DFT results

gas-phase reaction InMe2(Me-amd) → InMe(Me-amd) + Me, Me-amd: N,N'-dimethylacetamidinato
functional: ωB97M(2)//PBE0-D3(BJ)
remark: not checked against measurements
BDE at 298 K: 277.0 kJ/mol

gas-phase reaction BCl3(AsH3) → BCl3 + AsH3
functional: r2SCAN-D4//PBE0-D3(BJ)
remark: this method missed its lab check
BDE at 298 K: -5.0 kJ/mol

gas-phase reaction GaMe2(CH2SiMe3) → GaMe2 + CH2SiMe3
functional: r2SCAN-D4//PBE0-D3(BJ)
remark: not checked against measurements
BDE at 298 K: 298.9 kJ/mol

the gas-phase reaction GaCl2(Me-amd) → GaCl2 + Me-amd, Me-amd: N,N'-dimethylacetamidinato
functional: r2SCAN-D4//PBE0-D3(BJ)
remark: not checked against measurements
BDE at 298 K: 376.5 kJ/mol

gas-phase reaction Ge(CH2Ph)Cl3 → GeCl3 + CH2Ph
functional: ωB97M(2)//PBE0-D3(BJ)
BDE at 298 K: 289.5 kJ/mol

gas-phase reaction GeMe3(NC4H8) → GeMe3 + NC4H8, NC4H8: pyrrolidino
functional: ωB97M-V//PBE0-D3(BJ)
remark: not checked against measurements
BDE at 298 K: 310.6 kJ/mol
Δ_rG (298 K, 1 bar): 256 kJ/mol
Δ_rG (500 K, 1 bar): 216 kJ/mol
Δ_rG (700 K, 1 bar): 177 kJ/mol

gas-phase reaction SiH2(OH2) → SiH2 + H2O
functional: r2SCAN-D4//PBE0-D3(BJ)
remark: not checked against measurements
BDE at 298 K: 69.7 kJ/mol

the gas-phase reaction ZrCp2F2 → ZrCp2F + F
functional: CCSD(T)//PBE0-D3(BJ)
remark: not checked against measurements
BDE at 298 K: 574.9 kJ/mol

gas-phase reaction BHI2 → BHI + I
functional: r2SCAN-D4//PBE0-D3(BJ)
remark: not checked against measurements
BDE at 298 K: 329.0 kJ/mol

gas-phase reaction Ir(acnac)3 → Ir(acnac)2 + acnac, acnac: 4-methylamino-3-penten-2-onato
functional: r2SCAN-D4//PBE0-D3(BJ)
remark: not checked against measurements
BDE at 298 K: 304.5 kJ/mol

the gas-phase reaction GeH2Et2 → GeH2Et + Et
functional: CCSD(T)//PBE0-D3(BJ)
BDE at 298 K: 318.4 kJ/mol

the gas-phase reaction Ti(NMe2)3(OSiH3) → Ti(NMe2)3 + OSiH3
functional: PBE0-D3(BJ)
remark: not checked against measurements
BDE at 298 K: 502.5 kJ/mol
reaction entropy change at 298 K, 1 bar: 162 J/(mol K)